monoclinic Mg1 Pt1 Rh6 in C2/m by r2SCAN => unit cell dimension a 8.551 Å, lattice parameter b 3.855 Å, c-axis length 7.710 Å, ρ_calc 12.27 g cm⁻³, mean NN distance 2.691 Å, β (conventional cell) 117.0 deg
triclinic F5 O2 Pd1 in P1, uniaxial [001] strain of -1.2% by r2SCAN+D3(BJ) => unit cell dimension a 3.981 Å, lattice parameter b 4.789 Å, c-axis length 6.108 Å, ρ_calc 3.971 g cm⁻³, mean NN distance 1.730 Å, distance from fluorine to the closest atom in its first coordination shell 1.897 Å